Calculated properties

* reactant complex of the gas-phase protolysis Nb(N(CH3)2)5 + CH3CH(CH3)OH → Nb(CH3CH(CH3)O)(N(CH3)2)4 + HN(CH3)2, singlet state: PW6B95-D3(BJ)//ωB97X-D3(BJ) (remark: not checked against measurements) enthalpy minus the summed enthalpies of the isolated reactants, all at 298 K -29.1 kJ/mol
* the reactant complex of the gas-phase protolysis WBr5 + (CH3)3CNH2 → W((CH3)3CNH)Br4 + HBr, doublet: ωB97M-V//ωB97X-D3(BJ) (remark: not checked against measurements; strong spin-orbit coupling is left out) enthalpy minus the summed enthalpies of the isolated reactants, all at 298 K -120.5 kJ/mol
* reactant complex (RC) for the ligand-exchange reaction MoCl5 + Al(C2H5)3 → Mo(C2H5)Cl4 + Al(C2H5)2Cl in the gas phase, S = 1/2: r2SCAN-D4//ωB97X-D3(BJ) (remark: not checked against measurements) enthalpy minus the summed enthalpies of the isolated reactants, all at 298 K -52.3 kJ/mol
* the reactant complex of the gas-phase protolysis Sn(OH)Cl + H2O → Sn(OH)2 + HCl, singlet: ωB97M-V//ωB97X-D3(BJ) (remark: not checked against measurements) enthalpy minus the summed enthalpies of the isolated reactants, all at 298 K -54.7 kJ/mol
* reactant complex of the gas-phase ligand exchange MoH2(EtCp)2 + Al(CH3)3 → MoH(EtCp)2(CH3) + AlH(CH3)2, singlet state: ωB97M-V//ωB97X-D3(BJ) (remark: not checked against measurements) enthalpy minus the summed enthalpies of the isolated reactants, all at 298 K -70.1 kJ/mol
* reactant complex of the gas-phase protolysis MoHCp(CO)3 + HCOOH → Mo(HCOO)Cp(CO)3 + H2, singlet state: PW6B95-D3(BJ)//ωB97X-D3(BJ) (remark: not checked against measurements) enthalpy minus the summed enthalpies of the isolated reactants, all at 298 K -19.1 kJ/mol
* entrance-channel complex of the gas-phase WOCl4 + HCOOH → W(HCOO)(OH)Cl4 addition, singlet state: r2SCAN-D4//ωB97X-D3(BJ) (remark: not checked against measurements) enthalpy minus the summed enthalpies of the isolated reactants, all at 298 K -68.2 kJ/mol
* gas-phase RhF6 + In(CH3)3 ligand-exchange product complex before dissociation into Rh(CH3)F5 and In(CH3)2F, spin multiplicity 4: PBE0-D3(BJ)//ωB97X-D3(BJ) (remark: not checked against measurements) enthalpy minus the summed enthalpies of the isolated reactants, all at 298 K -457.9 kJ/mol
* the reactant complex of the gas-phase reaction Mo(MeCp)(CO)(NO) + Si(NH2)(OSiH3)3 → MoH(NHSi(OSiH3)3)(MeCp)(CO)(NO), singlet; second reactant: a molecular model of an amino group on oxide; surface modeled: silicon oxynitride: r2SCAN-D4//ωB97X-D3(BJ) (remark: not checked against measurements) enthalpy minus the summed enthalpies of the isolated reactants, all at 298 K -168.7 kJ/mol
* product complex of the gas-phase silylation Pt(acac)2 + SiH2Cl2 → Pt(SiHCl2)(acac) + Hacac, singlet; Hacac: acetylacetone (enol), acac: acetylacetonate: r2SCAN-D4//ωB97X-D3(BJ) (remark: not checked against measurements) enthalpy minus the summed enthalpies of the isolated reactants, all at 298 K -54.2 kJ/mol
* exit-channel complex of the protolysis Ir(CH3O)2F4(g) + CH3OH(g) → Ir(CH3O)3F3(g) + HF(g), spin multiplicity 4: ωB97M-V//ωB97X-D3(BJ) (remark: not checked against measurements; strong spin-orbit coupling is left out) enthalpy minus the summed enthalpies of the isolated reactants, all at 298 K -63.7 kJ/mol
* the reactant complex of the gas-phase ligand exchange PtHCl(CO)2 + BH3 → PtH2(CO)2 + BH2Cl, singlet: r2SCAN-D4//ωB97X-D3(BJ) (remark: not checked against measurements) enthalpy minus the summed enthalpies of the isolated reactants, all at 298 K -46.7 kJ/mol
* the product complex of the gas-phase ligand exchange Co(CH2CHCH2)(CO)3 + SiCl4 → CoCl(CO)3 + SiCl3CH2CHCH2, singlet: PW6B95-D3(BJ)//ωB97X-D3(BJ) (ωB97X-V for some structures) (remark: not checked against measurements) enthalpy minus the summed enthalpies of the isolated reactants, all at 298 K 4.3 kJ/mol
* the product complex of the gas-phase ligand exchange Hf(N(CH3)2)3Cp + Si2H6 → HfH(N(CH3)2)2Cp + CH3N(CH3)SiH2SiH3, singlet: PW6B95-D3(BJ)//ωB97X-D3(BJ) (remark: not checked against measurements) enthalpy minus the summed enthalpies of the isolated reactants, all at 298 K -0.7 kJ/mol
* reactant-side minimum of the gas-phase abstraction V(N(CH3)2)4 + H = V(CH3NCH2)(N(CH3)2)3 + H2, on the triplet surface: PBE0-D3(BJ)//ωB97X-D3(BJ) (remark: not checked against measurements) enthalpy minus the summed enthalpies of the isolated reactants, all at 298 K -1.9 kJ/mol
* reactant complex of the gas-phase ligand exchange Ni(Me-amd)2 + BH3 → NiH(Me-amd) + BH2N(C(CH3)(NCH3))(CH3), singlet; Me-amd: N,N'-dimethylacetamidinate: PBE0-D3(BJ)//ωB97X-D3(BJ) (remark: not checked against measurements; spin-contaminated) enthalpy minus the summed enthalpies of the isolated reactants, all at 298 K -144.2 kJ/mol
* gas-phase adduct of NbClF4 with HCl preceding protonolysis to NbCl2F3 and HF, singlet state: PW6B95-D3(BJ)//ωB97X-D3(BJ) (remark: not checked against measurements) enthalpy minus the summed enthalpies of the isolated reactants, all at 298 K -21.8 kJ/mol
* reactant complex (RC) for the ligand-exchange reaction TaBr5 + SiH2I2 → TaBr4I + SiH2BrI in the gas phase, singlet state: r2SCAN-D4//ωB97X-D3(BJ) (remark: not checked against measurements) enthalpy minus the summed enthalpies of the isolated reactants, all at 298 K -7.3 kJ/mol
* reactant complex of the gas-phase abstraction MoH2(EtCp)2 + CH3 → MoH2(cyclo[C(CHCH3)CHCHCHCH])(EtCp) + CH4, S = 1/2: ωB97M-V//ωB97X-D3(BJ) (remark: not checked against measurements) enthalpy minus the summed enthalpies of the isolated reactants, all at 298 K -4.3 kJ/mol
* reactant complex of the gas-phase oxidative addition NbCp(CO)3 + CH3CH2I → Nb(C2H5)CpI(CO)3, singlet state: PW6B95-D3(BJ)//ωB97X-D3(BJ) (remark: not checked against measurements) enthalpy minus the summed enthalpies of the isolated reactants, all at 298 K -107.4 kJ/mol
* the product complex of the gas-phase abstraction Rh(Me-amd)(CO)2 + O → Rh(CH3NC(CH2)NCH3)(CO)2 + OH, triplet; Me-amd: N,N'-dimethylacetamidinate: r2SCAN-D4//ωB97X-D3(BJ) (remark: not checked against measurements) enthalpy minus the summed enthalpies of the isolated reactants, all at 298 K -168.9 kJ/mol
* reactant complex of the gas-phase abstraction Mo(PhMe)2 + H → Mo(cyclo[C(CH2)CHCHCHCHCH])(PhMe) + H2, S = 1/2: r2SCAN-D4//ωB97X-D3(BJ) (remark: not checked against measurements) enthalpy minus the summed enthalpies of the isolated reactants, all at 298 K -5.7 kJ/mol
* reactant complex of the gas-phase ligand exchange Ni(CH2CHCH2)Cp + Ga(CH3)3 → Ni(CH3)Cp + Ga(CH2CHCH2)(CH3)2, singlet state: PBE0-D3(BJ)//ωB97X-D3(BJ) (remark: not checked against measurements) enthalpy minus the summed enthalpies of the isolated reactants, all at 298 K -21.5 kJ/mol
* reactant complex (RC) for the ligand-exchange reaction SiH2I2 + AlI3 → SiHI3 + AlHI2 in the gas phase, singlet state: PW6B95-D3(BJ)//ωB97X-D3(BJ) (remark: not checked against measurements) enthalpy minus the summed enthalpies of the isolated reactants, all at 298 K -48.2 kJ/mol